At the HSE06 ΔSCF on r2SCAN+rVV10 geometries level, a Cl atom (bonded to B, and to Hf of the surface; one of 2 alike) of intact adsorbed BCl3 on monoclinic HfO2(-111) hydroxylated to 2.3 bridged and 2.3 terminal OH groups/nm² (coverage 0.76 per nm²) (remark: not checked against measurements; a bond of the surface opens) shows a Cl 2p3/2 core-level shift with respect to B-bound Cl in gaseous BCl3 of -2.76 eV. At the RPBE ΔSCF on r2SCAN+rVV10 geometries level, a Cl atom (bonded to B, and to Ru of the surface; one of 2 alike) of intact adsorbed BCl3 on clean RuAl(110) surface (coverage 1.00 per nm²) (remark: not checked against measurements; at best metastable, as a reacted form is lower) shows a Cl 2p3/2 binding energy shift relative to Cl bonded to B in gas-phase BCl3 (work function of the adsorbate-free surface added) of -1.54 eV. According to PBEsol ΔSCF on r2SCAN+rVV10 geometries, a Cl atom (in Cl2MoO; bonded to Mo, and to W of the surface) of the adsorbed product of the step MoO2Cl2 → MoOCl2* + O* on bare W(110) (coverage 0.88 per nm²) (remark: not checked against measurements; the product may have lower forms) has a Cl 2p3/2 binding energy shift relative to Cl bonded to Mo in gas-phase MoO2Cl2 (work function of the adsorbate-free surface added) of -2.94 eV. At the r2SCAN ΔSCF on r2SCAN+rVV10 geometries level, a Cl atom (bonded to Nb; one of 5 alike) of intact adsorbed NbCl5 on amorphous Al2O3 with 7.2 OH per nm² (coverage 0.90 per nm²) (remark: not checked against measurements; one small patch, and a learned potential made the glass; the surface is metastable, as it has a lower form) shows a Cl 2p3/2 XPS peak shift on the binding-energy scale (zero at Cl bonded to Nb in gas-phase NbCl5, with its heavy neighbor 2.32 Å away) of -1.38 eV, an initial-state part of the Cl 2p3/2 shift (relative to Cl bonded to Nb in gaseous NbCl5, 2.32 Å from its heavy neighbour) of -0.64 eV and a final-state (screening) part of the Cl 2p3/2 shift (relative to Cl bonded to Nb in gaseous NbCl5, 2.32 Å from its heavy neighbour) of -0.74 eV. At the PBEsol ΔSCF on r2SCAN+rVV10 geometries level, a Cl atom (bonded to 3 Cu of the surface) of the adsorbed product of the step HfCl4 → HfCl3* + Cl* on bare (111)-oriented copper surface (coverage 1.14 per nm²) (remark: not checked against measurements; the product may have lower forms) shows a Cl 2p3/2 binding energy shift relative to Cl bonded to Hf in gas-phase HfCl4 (work function of the adsorbate-free surface added) of -2.83 eV. According to r2SCAN ΔSCF on r2SCAN+rVV10 geometries, a Cl atom (no bond to the surface; accepting 2 H bonds from N, accepting an H bond from O) of reacted HCl (split into Cl (with no bond to the surface) and H (on N)) on amorphous Si2N2O with 1.7 NH2, 3.4 OH and 3.4 NH per nm² (coverage 0.85 per nm²) (remark: not checked against measurements; one small patch, and a learned potential made the glass; the surface is metastable, as it has a lower form; other products may be lower) has a Cl 2p3/2 core-level shift with respect to H-bound Cl in gaseous HCl of -5.41 eV, an initial-state term of ΔE_B(Cl 2p3/2) relative to Cl attached to H in HCl gas of -3.02 eV and a final-state term of ΔBE(Cl 2p3/2) vs. gas-phase HCl (reference Cl bonded to H) of -2.39 eV. At the PBEsol ΔSCF on r2SCAN+rVV10 geometries level, a Cl atom (bonded to Ti of the surface) of reacted HCl (split into Cl (on Ti) and H (on Ti)) on clean TiN(100) surface (coverage 0.86 per nm²) (remark: not checked against measurements; other products may be lower) shows a Cl 2p3/2 binding energy shift relative to Cl bonded to H in gas-phase HCl (work function of the adsorbate-free surface added) of -6.50 eV. According to r2SCAN ΔSCF on r2SCAN+rVV10 geometries, a Cl atom (bonded to Al of the surface) of reacted SiCl4 (split into Cl3Si (on F) and Cl (on Al)) on AlN(0001) slab with three F adatoms per four first-layer Al atoms (coverage 1.00 per nm²) (remark: not checked against measurements; the slab has an unscreened polarization field; other products may be lower) has a Cl 2p3/2 core-level shift with respect to Si-bound Cl in gaseous SiCl4 of -1.08 eV, an initial-state term of ΔE_B(Cl 2p3/2) relative to Cl attached to Si in SiCl4 gas of 0.51 eV and a final-state term of ΔBE(Cl 2p3/2) vs. gas-phase SiCl4 (reference Cl bonded to Si) of -1.59 eV.